Calculated properties

HSE06 predicts that a F substitutional on O in rutile (TiO$_2$) (charge 0, spin 1/2, about Cs symmetry, nucleus: Ti with 5 O at 1.98 to 2.04 Å and 1 F at 2.08 Å, with the most spin) (remark: hardly checked against measurements for such a metal; much of the isotropic part may be the PAW potential's error; the orbital term is left out, and may be large) has a ⁴⁷Ti isotropic hyperfine coupling constant of 34.7 MHz.